Simulation summary

Compound & Space group & System & Functional & Remark & Result \\
\hline
nickel monoaluminide & Pm-3m, cubic & Ir substituting for Ni (Ir_Ni), chemical potentials bounded by the elemental phases or spontaneous vacancy formation, competing compounds not considered & DFT-r2SCAN & not checked against measurements & defect formation energy of dissolved Ir, Ni-rich chemical potentials, bulk Ir reference -0.52 eV; defect formation energy of dissolved Ir, Al-rich chemical potentials, bulk Ir reference -1.58 eV \\
reaction Si(OH)3-OGa(OH)2(H2O) + H2O assisted by H3PO4 (aqueous Si–O cleavage, Ga silicate cluster model) & - & associative attack at 1 molar etchant, with 3 more water molecules included explicitly & ωB97M-V/SMD//B3LYP-D4 & this method missed its lab check; includes the metal's uptake of water; the metal may hold too few waters; forms with a further bridge, which can be much lower, were left out & first transition-state Gibbs energy referenced to infinitely separated reactants (silicon–oxygen bond formation and 2 hydrogen transfers, 25 °C) 44.5 kJ/mol; ΔG of the adduct intermediate with respect to the separate reactants at 25 °C 19.3 kJ/mol; Gibbs energy of the Si–O cleavage transition state (TS2) at 25 °C measured from the reactants at infinite separation 31.5 kJ/mol \\
the reaction Ir(cyclo[CH2CHCHCHCHCH])* → Ir* + cyclo[CH2CHCHCHCHCH]* on Ir(100) & - & - & rev-vdW-DF2 & this method puts whole depositions too far uphill & surface reaction energy ΔE, each adsorbate in its own cell -0.63 eV \\
zinc-blende gallium(III) arsenide & F-43m, cubic & H-Mg pair (H_i–Mg_Ga), charge 0, Cs symmetry, local vibrational mode: the 5th highest of 5, shared by the defect's Mg and H & DFT-r2SCAN & the cell may be too small & Δω_harm (²⁴Mg → ²⁶Mg at the defect Mg) -4.0 cm-1 \\